Compound & System & Functional & Remark & ΔE_ads, reactive, from the gas phase (exothermic < 0) [eV] \\
\hline
NH3 adsorbed on chlorinated α-Al2O3(0001), with 5.1 terminal Cl and 5.1 bridging OH per nm² & coverage 0.73 per nm², reacted: NH4 (with H from the surface, unbound) & r²SCAN+rVV10 & not checked against measurements; other products may be lower & -1.72 \\
H2S adsorbed on bare monoclinic HfO2(-111) & coverage 0.76 per nm², reacted: split into SH (on Hf) and H (on O), 1 S-H bond opened & ωB97M-V//r²SCAN+rVV10 & not checked against measurements; other products may be lower & -1.67 \\
Si₂Cl₆/monoclinic ZrO₂(1̄11) adsorption system, bare surface & coverage 0.75 per nm², reacted: split into Si2Cl4 (on O and Zr) and 2 × Cl (on Zr), 2 Si-Cl bonds opened & rev-vdW-DF2//r²SCAN+rVV10 & not checked against measurements; other products may be lower & -3.62 \\
HNEtMe adsorbed on α-quartz SiO2(0001) with 9.7 geminal silanols per nm² & coverage 0.70 per nm², reacted: C3H10N (with H from the surface, unbound) & HSE06-D3//r²SCAN+rVV10 & the same calculation in r2SCAN+rVV10 missed its lab check; other products may be lower & -0.90 \\
SiCl₄ on P-dimer-terminated InP(100)-(2×2) with an H coverage of one per dimer & coverage 0.72 per nm², reacted: split into SiCl3 (on P) and Cl (on In), 1 Si-Cl bond opened & ωB97M-V//r²SCAN+rVV10 & not checked against measurements; other products may be lower & -0.79 \\
adsorbed OH on bare Ti(0001) & coverage 0.84 per nm², reacted: split into O (on Ti) and H (on Ti), 1 O-H bond opened & rev-vdW-DF2 & the same calculation in r2SCAN+rVV10 missed its lab check; the program warned about an electronic state; other products may be lower & -7.31 \\
acetylacetone (enol) adsorbed on bare rutile SnO2(110) & coverage 0.78 per nm², reacted: split into C5H7O2 (on Sn) and H (on O), 1 O-H bond opened & HSE06-D3//r²SCAN+rVV10 & depends on the slab's thickness; other products may be lower & -3.17 \\
B₂H₆ over hydroxylated h-La₂O₃(0001) (hexagonal, 10.0 OH per nm²) & coverage 0.83 per nm², reacted: 1 of its B on 1 O, 1 of its H on 1 La, rearranged, and in the adsorbate 1 B-H bond opened, and in the surface 1 O-H bond opened and 1 O-H bond formed & rev-vdW-DF2//r²SCAN+rVV10 & not checked against measurements; one of several forms of this termination; the surface is metastable, as it has a lower form; other products may be lower & -1.65 \\
HBr on hydroxylated wz-ZnO(101̄0) (3.0 terminal OH, 3.0 bridging OH, 3.0 H₂O per nm²) & coverage 0.75 per nm², reacted: split into Br (unbound) and H (on O), 1 Br-H bond opened & ωB97M-V//r²SCAN+rVV10 & not checked against measurements & -1.36 \\
WF6 adsorbed on fluorinated bixbyite In2O3(111), with 3.4 bridging F per nm² & coverage 0.56 per nm², reacted: split into WF5 (on In and O) and F (on In), 1 W-F bond opened & RPBE-D3//r²SCAN+rVV10 & not checked against measurements; other products may be lower & -1.29 \\
O3 adsorbed on bare Ru(0001) & coverage 0.99 per nm², reacted: split into 3 × O (on Ru), 2 O-O bonds opened & vdW-DF2 & the same calculation in r2SCAN+rVV10 missed its lab check & -9.70 \\
CF₃ on mono-H-terminated Si(100)-(2×1), both dimer atoms carrying one H each & coverage 0.85 per nm², reacted: split into CF2 (on Si) and F (on Si), 1 C-F bond opened & r²SCAN+rVV10 & not checked against measurements; other products may be lower & -1.66 \\
NH₂ on the fully Si–H terminated 4H-SiC(0001) surface & coverage 1.02 per nm², reacted: NH3 (with H from the surface, on Si) & r²SCAN+rVV10 & not checked against measurements; electrons probably enter the slab's conduction band, so it's sensitive to the cell and method; other products may be lower & -1.29 \\
Zr(NMe2)4 adsorbed on β-Si3N4(0001) with 6.0 F and 6.0 NH per nm² & coverage 0.67 per nm², reacted: split into ZrC6H18N3F (with F from the surface, unbound) and C2H6N (on Si), 1 Zr-N bond opened & HSE06-D3//r²SCAN+rVV10 & not checked against measurements; other products may be lower & -1.54 \\
adsorbed HI on the distorted bare c-TaN(100) surface & coverage 0.65 per nm², reacted: split into I (on Ta) and H (on Ta), 1 I-H bond opened & r²SCAN+rVV10 & this method missed its lab check; the thin slab distorts; the surface is metastable, as it has a lower form; other products may be lower & -3.07 \\
butanal adsorbed on Co(0001), with a full layer of H in fcc hollows & coverage 1.19 per nm², reacted: C4H9O (with H from the surface, on Co) & rev-vdW-DF2 & not checked against measurements; other products may be lower & -0.82 \\
SiCl4 adsorbed on bare RuAl(110) & coverage 1.00 per nm², reacted: split into SiCl2 (on Ru) and 2 × Cl (on Al and Ru), 2 Si-Cl bonds opened & r²SCAN+rVV10 & this method missed its lab check; other products may be lower & -3.30 \\
adsorbed F₂ on bare W(110) & coverage 0.88 per nm², reacted: split into 2 × F (on W), 1 F-F bond opened & r²SCAN+rVV10 & this method missed its lab check & -8.39 \\
SiMe3(NMe2) adsorbed on hydroxylated anatase TiO2(001), with 4.7 terminal OH per nm² & coverage 0.78 per nm², reacted: SiC5H16N (with H from the surface, unbound) & r²SCAN+rVV10 & not checked against measurements; the real surface's reconstruction is left out; other products may be lower & -1.36 \\
atomic O adsorbed on Ge(110), with one H on each top Ge atom & coverage 0.74 per nm², reacted: OH (with H from the surface, on Ge) & rev-vdW-DF2//r²SCAN+rVV10 & not checked against measurements; other products may be lower & -5.60 \\
adsorbed AsH₃ on bare Rh(111) & coverage 1.01 per nm², reacted: split into As (on Rh) and 3 × H (on Rh), 3 As-H bonds opened & RPBE & the same calculation in r2SCAN+rVV10 missed its lab check; other products may be lower & -3.27 \\
SiH₂I₂ on Ir(111) precovered with 0.25 ML O in fcc sites, (2×2) cell & coverage 0.98 per nm², reacted: split into SiHI (on Ir and O), OH (with O from the surface, unbound) and I (on Ir), 1 Si-H and 1 I-Si bonds opened & vdW-DF2 & not checked against measurements; other products may be lower & -2.99 \\
adsorbed Cl₂ on clean Cu₂O(111) & coverage 0.81 per nm², reacted: split into 2 × Cl (on Cu), 1 Cl-Cl bond opened & r²SCAN+rVV10 & not checked against measurements; the gap nearly closes, so it's sensitive to the cell and method; distant slab atoms move, so it may depend on the cell's size; the surface is metastable, as it has a lower form & -4.51 \\
adsorption structure of SiH₂Cl₂ on bare, non-hydroxylated α-MoO₃(010) & coverage 0.77 per nm², reacted: split into SiHCl2 (on O) and H (on O), 1 Si-H bond opened & r²SCAN+rVV10 & not checked against measurements; electrons probably enter the slab's conduction band, so it's sensitive to the cell and method; other products may be lower & -1.96 \\